α-cristobalite SiO2(101) with 4.9 single silanols per nm², reaction O-Sb(NMe2)2* + H2S → O-Sb(NMe2)(SH)* + HNMe2 (co-reactant's ligand exchange; following O-H* + Sb(NMe2)3 → O-Sb(NMe2)2* + HNMe2; the grafted Sb is bonded to one O of the surface), 1.63 nm² cell by transition-state theory on RPBE//r²SCAN+rVV10 (remark: r2SCAN+rVV10 missed its lab check on barriers) => log₁₀ of the rate of crossing the barrier from the gas, per free site, in s⁻¹, at p = 1 Torr and T = 100 °C -2.7, log₁₀ of the rate of crossing the barrier from the gas, per free site, in s⁻¹, at p = 1 Torr and T = 200 °C -1.8, log₁₀ of the rate of crossing the barrier from the gas, per free site, in s⁻¹, at p = 1 Torr and T = 300 °C -1.1, log₁₀ of the rate of crossing the barrier from the gas, per free site, in s⁻¹, at p = 1 Torr and T = 400 °C -0.7